Crystal, Space group, Case, Theory, Remark, Result, observed
orthorhombic WV₃O₈, Pmmm, -, MACE-MPA-0 (machine-learned potential), doubtful: it relaxed to a cell whose proportions differ from the given one's by over 8%, volume per atom 11.0 Å³ per atom, -
trigonal Ca₂AsCl, P3m1, "neutral V(Ca) (4-fold site), 36-atom supercell, +1.5% in-plane biaxial strain, (0001)-oriented in the ordered crystal's frame", PBEsol, -, maximum spin magnetic moment on a single atom 0.176 μ_B, -
beta-H₂NiO₂, -, "nanosheet, 2-layer slab", r²SCAN+rVV10, -, distance between the outermost atomic planes 8.418 Å; mean layer spacing 4.469 Å, -
hexagonal tripotassium phosphide, P6₃/mmc, "(0001)-oriented surface, 15.2 Å slab", HSE06@PBE, -, electron affinity χ 1.75 eV, -
Ga2AlSb3, Imm2, -, optB88-vdW, doubtful: it includes the strain energy of another functional's geometry, formation energy per atom -0.18 eV atom⁻¹, -
ScAlGa2O6, R3, -, SevenNet-l3i5 (machine-learned potential), -, alloy formation enthalpy from the R3̄ parent compounds AlGaO₃ and ScGaO₃ 21.29 meV per atom, -
ordered HgSbSe₂.₅S₀.₅, -, nanosheet, PBEsol, -, CBM effective mass 0.16 m_e, -
rhombohedral Sr₂OS, R3̄m, "(112̄0)-oriented surface, 4.0 Å slab", HSE06@PBE, -, theoretical lowest direct bandgap 3.306 eV, -
monoclinic Mg₄PdZn, C2/m, "(100)-oriented surface, 10.0 Å slab", PET-OMat-S (machine-learned potential), -, γ_surf 0.66 J/m², -
Hf3TaC4, P-43m, -, PET-MAD-S 1.6 (machine-learned potential), -, volume per atom 15.4 Å³ per atom, -
tetragonal Ga₂AlAs₃, I4̄m2, +1% biaxial strain in the (001) plane, PBE, -, theoretical largest gap near E_F 0.525 eV; theoretical energy of the lowest unoccupied state relative to the highest occupied state 0.525 eV, -
cadmoselite (cadmium(II) selenide), -, "(112̄0)-oriented surface, 8.6 Å slab", PBE, -, electron affinity χ 4.20 eV, "CdSe (hexagonal, P63mc): electron affinity = 4.95 eV"
orthorhombic TaVN₂, Amm2, -, PBE, -, DOS within ~0.4 eV of E_F 0.157 states/eV per atom, -
trigonal ordered Cd₀.₇₅Zn₀.₂₅Se₀.₅Te₀.₅, P3m1, "neutral Cd(Se) (next to 3 Cd and 1 Zn), 32 atoms per supercell", r2SCAN, -, mean outward displacement of first-shell atoms from the defect site 0.154 Å; displacement d_max of the most displaced host atom 0.406 Å, -
BiSbSeTe2, -, "Sn substituting for Sb in a sheet, 1 in 4", LAK, -, maximum spin magnetic moment on a single atom 0.172 μ_B, -
trigonal Sc₂AlN₃, P3̄m1, "neutral Sc(Al), supercell size: 24 atoms, reference: pure elements", PBEsol, -, energy of formation -1.15 eV, -
WC-type MoN, P-6m2, "(11-20) surface, 5.7 Å film", PBEsol, -, DOS within ~0.2 eV of E_F 0.455 states/eV per atom, -
monoclinic MgZn₅O₆, C2, "(100)-oriented surface, 9.7 Å slab", PBEsol, -, mean NN distance 1.924 Å; vertical distance between the film's topmost and bottommost nuclei 8.124 Å; shortest interatomic distance 1.851 Å, -
monoclinic Ca₂Ti₂MnO₈, C2/m, "neutral Fᵢ, supercell size: 26 atoms, reference: pure elements", PBEsol, -, energy of formation -0.56 eV, -
Ga2TeSe, -, sheet, LDA, -, theoretical VBM–CBM gap 1.08 eV, -
defect chalcopyrite cadmium aluminum selenide, I4̄, -, PBEsol, -, total (electronic + ionic) dielectric constant 9.3, -
diamond-cubic Ge, Fd-3m, "(001) surface, 10.1 Å film, hydrogen-capped", PBE, -, electron affinity χ 3.80 eV, -
orthorhombic Pb₄SnSeTe₂S₂, Imm2, -, PBEsol, doubtful: it includes the strain energy of another functional's geometry, formation energy per atom -0.40 eV atom⁻¹, -
hcp elemental iron, P6₃/mmc, -, PBE, doubtful, DOS within ~0.2 eV of E_F 1.277 states/eV per atom; average v_F 3.592 10⁵ m/s, -
δ-tungsten mononitride, -, "(112̄0)-oriented surface, 10.0 Å slab", PBE, -, DOS within ~0.2 eV of E_F 0.484 states/eV per atom, -
wurtzite InN, P63mc, "Se substituting for N, 1 in 18", PBE, -, theoretical energy of the lowest unoccupied state relative to the highest occupied state 0.000 eV, -
orthorhombic indium(II) sulfide, Pnnm, "Sn(In), on 1 of 16 sublattice sites", r²SCAN+D3(BJ), doubtful, ΔE_sub 1.08 eV, -
fluorite-type cobalt disilicide, -, "(111)-oriented surface, 18.4 Å slab", r2SCAN, -, γ_surf 1.68 J/m², -
half-Heusler YAuSn, -, "(110)-oriented surface, 11.7 Å slab", PBE, -, work function φ 3.92 eV, -
theta-aluminium oxide, C2/m, -, PBE, -, formation energy per atom -2.98 eV atom⁻¹, Al2O3 (phase not stated): formation enthalpy = -1676 kJ/mol (298.15 K)
cubic molybdenum, Im3̄m, "(111)-oriented surface, 9.9 Å slab", spline MEAM (force field), -, γ_surf 3.22 J/m², "Mo (bcc, Im-3m): mean surface energy = 2.2 J/m²"
monoclinic BiSbSe₂Te, C2/m, "nanosheet, 2-layer slab", PBE0@PBE, -, electron affinity χ 4.35 eV, -